First-principles data

According to PBE+D3(BJ), an isolated sheet of 3R-InSe (layer count 3) has a cleaving energy of 0.3 J m⁻².
According to WC, S substituting for N (site 2 of 2) in ScAl5N6 [C2/m] (1 in 18) (remark: doubtful: it includes the strain energy of another functional's geometry) has an energy of substitution of 4.7 eV.